formula, system, theory, remark, Hf 4f7/2 binding energy shift relative to the substrate peak [eV]
hydroxylated m-HfO₂(001) slab with 7.6 bridge-bonded OH per nm² of surface, "surface Hf atom (bonded to 6 O, and to O of the adsorbate; 1.1 Å below the adsorbate-free surface's top heavy atom) beside intact adsorbed H2O2, adsorbate coverage of 0.95 per nm²", PBEsol ΔSCF on r2SCAN+rVV10 geometries, "its lab check passed, but had no case like this; less sure for a transition metal in a compound", 0.01